When Hf(Th) in ThFe2 (Fd-3m) (dopant: Hf, 25%) is calculated with DFT-PBEsol, the DOS near E_F (about ±0.4 eV) is 1.238 states/eV per atom, the spin polarization P close to the Fermi level is -44.16 %, the net spin magnetic moment per cell is 11.8 Bohr magnetons and the maximum local spin moment is 1.734 Bohr magnetons.
When lautite (CuAsS) is calculated with r²SCAN+D3(BJ), the DOS near E_F (about ±0.4 eV) is 0.070 states/eV per atom.
When ordered Ir2NiPdGe1.5Si2.5 (Pm) is calculated with DFT-PBEsol, the DOS near E_F (about ±0.4 eV) is 0.310 states/eV per atom and the mixing enthalpy with respect to Pm Ir4Ni4Ge3Si5 and Pm Ir4Pd4Ge3Si5 is 8.643 meV per atom.
We ran DFT-PBE on TaNb2C3 (I4/mmm) and found that its DOS near E_F (about ±0.4 eV) is 0.332 states/eV per atom.
We ran r²SCAN+rVV10 on Sb(Sn) in SnMoS2Se2 (P3m1) (1 out of 4) and found that its DOS near E_F (about ±0.4 eV) is 0.208 states/eV per atom.
When Mg(Li) in LiHg3 (P63/mmc) (+1.2% equibiaxial strain parallel to (0001), Mg doping level 16.7%) is calculated with DFT-r2SCAN, the DOS near E_F (about ±0.4 eV) is 0.276 states/eV per atom.
We ran DFT-PBEsol on Ta substituting for Hf (3-fold site) in Hf8C5 (R-3m) (3.12% Ta) (remark: doubtful: the average over energy may be far from the value at the Fermi level itself, and can even change the other way) and found that its DOS near E_F (about ±0.4 eV) is 0.379 states/eV per atom.
When Ga(Si) (site 2 of 4) in Si6C5Ge (Pmm2) (dopant: Ga, 16.7%) is calculated with DFT (LDA), the DOS near E_F (about ±0.4 eV) is 0.204 states/eV per atom.
When a neutral Y-on-Al antisite in YAl2 (Fd-3m) (24-atom cell) is calculated with SCAN, the DOS near E_F (about ±0.4 eV) is 0.512 states/eV per atom.
We ran DFT-PBE on neutral Va(La) in LaIrIn5 (P4/mmm) (28 atoms/cell) and found that its DOS near E_F (about ±0.4 eV) is 0.426 states/eV per atom.
When In substituting for Si in tetragonal WSi2 (I4/mmm) (1 in 18) is calculated with DFT (LDA) (remark: doubtful), the DOS near E_F (about ±0.4 eV) is 0.183 states/eV per atom.
We ran WC on ordered PtS0.25Se0.75Te (P3m1) and found that its DOS near E_F (about ±0.4 eV) is 0.349 states/eV per atom.
When NbZr2TiSi4 (Pm) is calculated with LAK, the DOS near E_F (about ±0.4 eV) is 0.386 states/eV per atom.
When Sb substituting for As in BaPd2As2 (P4/mmm) (25% Sb) is calculated with TPSS, the DOS near E_F (about ±0.4 eV) is 0.516 states/eV per atom.
We ran rev-vdW-DF2 on Fe substituting for Mo in NbMoSe2Te2 (P3m1) (1 in 4) and found that its DOS near E_F (about ±0.4 eV) is 0.591 states/eV per atom, its spin polarization P close to the Fermi level is 12.78 %, its net spin magnetic moment per cell is 1.472 Bohr magnetons and its maximum local spin moment is 1.664 Bohr magnetons.
When NbW3Se2S2Te4 (Pm) is calculated with r²SCAN+rVV10 (remark: doubtful), the DOS near E_F (about ±0.4 eV) is 0.296 states/eV per atom.